DFT results

- Cu (space group Fm-3m), P-S pair (P on Cu's site and S on Cu's site), 108-site supercell, 3.14 Å apart, on lattice sites 2.53 Å apart, sharing no host neighbours: r2SCAN meta-GGA shortest S-Cu interatomic distance 2.27 Å, offset Δr(S) from the lattice site 0.37 Å